{"formula": "BaBr₂Cl₂In₂", "sg": "C2/m", "xc": "rVV10", "lowest zone-center optical phonon frequency (negative if imaginary) [cm⁻¹]": 24.02}